When the gas-phase dissociative electron attachment e⁻ + Al(iPr)2 → Al(iPr) + iPr⁻ is calculated with r2SCAN-D4//ωB97X-D3(BJ) (remark: not checked against measurements), the reaction threshold energy from thermochemistry at 0 K is 1.95 eV. When the I⁻ + RuO⁺ ion-pair channel of gas-phase RuOI under electron impact is calculated with ωB97M-V//ωB97X-D3(BJ) (remark: not checked against measurements; a ground state's spin is unsure), the reaction threshold energy from thermochemistry at 0 K is 7.87 eV. We ran B2GP-PLYP-D3(BJ)//ωB97X-D3(BJ) on the reaction Rh(CO)(PF3)(g) + e⁻ → Rh(PF3)⁻(g) + CO⁺(g) + e⁻ (remark: not checked against measurements) and found that its reaction threshold energy from thermochemistry at 0 K is 13.92 eV. When the gas-phase DEA reaction ZrCl(OH) + e⁻ → Zr(OH)⁻ + Cl is calculated with ωB97M-V//ωB97X-D3(BJ) (remark: not checked against measurements; a ground state's spin is unsure), the reaction threshold energy from thermochemistry at 0 K is 4.69 eV. When the reaction Ir(PF3)2(g) + e⁻ → Ir(PF3)⁺(g) + PF3(g) + 2e⁻ is calculated with B2GP-PLYP-D3(BJ)//ωB97X-D3(BJ) (remark: not checked against measurements; includes a large, rough spin-orbit shift), the reaction threshold energy from thermochemistry at 0 K is 10.08 eV. When the gas-phase dissociative electron attachment e⁻ + GeMe2F → GeMeF⁻ + CH3 is calculated with ωB97M-V//ωB97X-D3(BJ) (remark: not checked against measurements), the reaction threshold energy from thermochemistry at 0 K is 1.00 eV. We ran r2SCAN-D4//ωB97X-D3(BJ) on the gas-phase ion-pair formation e⁻ + SnMe(OMe)3 → SnMe(OMe)2⁻ + OCH3⁺ (rearranged) + e⁻ (remark: not checked against measurements) and found that its reaction threshold energy from thermochemistry at 0 K is 8.10 eV. When the gas-phase dissociative ionization e⁻ + WF2(OH) → WF(OH) + F⁺ + 2 e⁻ is calculated with r2SCAN-D4//ωB97X-D3(BJ) (remark: not checked against measurements; a ground state's spin is unsure), the reaction threshold energy from thermochemistry at 0 K is 23.33 eV. We ran CCSD(T)//ωB97X-D3(BJ) on the gas-phase dissociative electron attachment e⁻ + CHI2 → CHI + I⁻ (remark: not checked against measurements; a ground state's spin is unsure; spin-contaminated) and found that its reaction threshold energy from thermochemistry at 0 K is -0.51 eV. When the gas-phase dissociative ionization e⁻ + Co(NMe2) → Co + NMe2⁺ + 2 e⁻ is calculated with PBE0-D3(BJ)//ωB97X-D3(BJ) (remark: not checked against measurements; a ground state's spin is unsure; an electronic state is unsure; the ion is taken intact, though it has a lower isomer), the reaction threshold energy from thermochemistry at 0 K is 10.87 eV. When the gas-phase ion-pair formation e⁻ + PtHMe3 → PtMe3⁺ + H⁻ + e⁻ is calculated with CCSD(T)//ωB97X-D3(BJ) (remark: not checked against measurements), the reaction threshold energy from thermochemistry at 0 K is 8.17 eV. When the gas-phase dissociative ionization e⁻ + SbHCl2 → SbHCl + Cl⁺ + 2 e⁻ is calculated with CCSD(T)//ωB97X-D3(BJ) (remark: not checked against measurements), the reaction threshold energy from thermochemistry at 0 K is 16.17 eV.